First-principles data

DFT (r2SCAN) gives KNa2RhH6 (space group P-3m1) an energy of formation of -0.4 eV/atom.
r2SCAN+rVV10 gives PaAsS4 (space group C2) an energy of formation of -1.0 eV/atom.
DFT (r2SCAN) gives Ni₁₄AlSb (space group P4/mmm) an energy of formation of -0.1 eV/atom.
DFT (r2SCAN) gives YIn₅ (space group Cmmm) an energy of formation of -0.3 eV/atom.
DFT (r2SCAN) gives Hf₃CoGa₃Ge₂ (space group P-62m) an energy of formation of -0.5 eV/atom.
DFT (r2SCAN) gives Ru5PdGa6 (space group Immm) an energy of formation of -0.4 eV/atom.
DFT (r2SCAN) gives ZrTi₂Se₄ (space group C2/m) an energy of formation of -1.4 eV/atom.
DFT (r2SCAN) predicts that LiAc2BiS5 (space group Cmc21) has an energy of formation of -1.8 eV/atom.
r2SCAN+rVV10 predicts that C₂₄H₂₆N₄Ni₂O₁₆ (space group P-1) has an energy of formation of -0.5 eV/atom.
DFT (r2SCAN) gives YIrIn₄Ga (space group P4/mmm) an energy of formation of -0.5 eV/atom.
DFT (r2SCAN) predicts that La2AgSi3 (space group Imm2) has an energy of formation of -0.7 eV/atom.
r2SCAN+rVV10 predicts that LiIrCl₆ (space group C2) has an energy of formation of -1.0 eV/atom.
DFT (r2SCAN) gives Zr₆AlP₂ (space group P-62m) an energy of formation of -0.9 eV/atom.
DFT (r2SCAN) gives CrRu₄Ga₃ (space group I4/mmm) an energy of formation of -0.3 eV/atom.
DFT (r2SCAN) gives Ti₅TaIr₆ (space group Immm) an energy of formation of -0.9 eV/atom.
r2SCAN+rVV10 predicts that Cs₃LaCl₆ (space group C2/c) has an energy of formation of -2.6 eV/atom.
DFT (r2SCAN) gives KCaBeF5 (space group C2/c) an energy of formation of -3.7 eV/atom.
DFT (r2SCAN) gives TiNiAu₂ (space group Pmmn) an energy of formation of -0.3 eV/atom.
DFT (r2SCAN) predicts that Be4MnSe5 (space group I-4) has an energy of formation of -0.9 eV/atom.
r2SCAN+rVV10 predicts that Cs2NaAlCl6 (space group Fm-3m) has an energy of formation of -2.2 eV/atom.
DFT (r2SCAN) gives VMnNiPt (space group Pmmm) an energy of formation of -0.5 eV/atom.
DFT (r2SCAN) predicts that CoNi₃Al₄ (space group P4/mmm) has an energy of formation of -0.6 eV/atom.
r2SCAN+rVV10 predicts that SrCeAgSe₃ (space group Cmcm) has an energy of formation of -1.8 eV/atom.
DFT (r2SCAN) predicts that LiTlF₄ (space group I4₁/a) has an energy of formation of -2.4 eV/atom.